Cd2P2Se6 (space group R-3, rhombohedral) was studied in derived from a calculation of effective masses (r2SCAN on HSE06+D3's structure, without spin-orbit coupling), where its average in-plane electron effective mass (r2SCAN) equals 0.16 mₑ.
Within r²SCAN, SnPbI4 (space group P2/m, monoclinic) is found to have an average in-plane electron effective mass (r2SCAN) of 0.27 mₑ.
CdHSBr (space group P63mc, hexagonal) was studied in derived from a calculation of effective masses (r2SCAN on HSE06+D3's structure, without spin-orbit coupling), where its average in-plane electron effective mass (r2SCAN) equals 0.25 mₑ.
Within derived from a calculation of effective masses (r2SCAN on HSE06+D3's structure, without spin-orbit coupling), Y2CBr2 (space group R-3m, rhombohedral) is found to have an average in-plane electron effective mass (r2SCAN) of 0.38 mₑ.